Calculated properties

crystal, space group, case, theory, remark, result
Ni3Ag3Sn2, P4mm, -, PET-OMat-S (machine-learned potential), doubtful: it relaxed to a cell whose proportions differ from the given one's by over 8%, mean atomic volume 16.1 Å3/atom
Ba2In5Al3, P-4m2, at 1.5 GPa, r²SCAN, doubtful, electronic density of states near the Fermi level (within about 0.2 eV) 0.248 states/eV per atom
AgGaTe2, "Amm2, No. 38", -1.6% uniaxial deformation along [010], GGA-PBEsol, -, electronic density of states near the Fermi level (within about 0.4 eV) 0.262 states/eV per atom; E(ε) − E(0) 0.778 meV per atom; uniaxial tensile stress (negative in compression) -0.539 GPa
C5H5BO4, "P21/c, No. 14", (001) in-plane biaxial strain of -2.4%, r2SCAN+D3(BJ), -, hole eff. mass (directional harmonic avg.) 2.177 m_e
HfTi3MoC5, "R3m, No. 160", -, vdW-DF-C09, -, mean atomic volume 10.5 Å3/atom
RbPrSe2, "R-3m, No. 166", under 2 GPa pressure, GGA-PBEsol, -, ΔV/V -4.767 %
SrMgO4, C2, -, HSE, -, calculated band gap 4.98 eV
MnCoNi2, Pmmm, -, DFT-LDA, -, electronic density of states near the Fermi level (within about 0.4 eV) 1.339 states/eV per atom; maximum atom-resolved spin moment 2.578 μ_B
Zn3SeTe2, "C222, No. 21", -, DFT-LDA, -, mean atomic volume 22.8 Å3/atom
Co3AgAl3, "I4mm, No. 107", at the lattice parameters of Co3AgCu3, r²SCAN, -, electronic density of states near the Fermi level (within about 0.2 eV) 0.514 states/eV per atom; spin polarisation in the vicinity of the Fermi level -45.01 %; maximum atom-resolved spin moment 1.924 μ_B
RbNaIrF6, "P312, No. 149", -, r²SCAN, -, ΔHf -2.36 eV atom⁻¹
ScBr2I, "C2/m, No. 12", -, RS-DDH, -, calculated band gap 4.28 eV